DFT results

With GGA-PBEsol, we obtain for Ir (fcc) sigma-9 (221)[1-10] symmetric tilt boundary containing P (one impurity atom per 0.89 nm²) (remark: the same calculation in r2SCAN missed its lab check) an impurity segregation energy from substitutional solution in bulk iridium, energetically most favourable site (negative if bound) of -2.01 eV.